Simulation summary

DFT-PBEsol run on Al(111) with 25% of its top-layer atoms replaced by Ni (remark: the clean slab's structure differs between functionals; the added element's arrangement is assumed) finished: E_vac − EF = 4.05 eV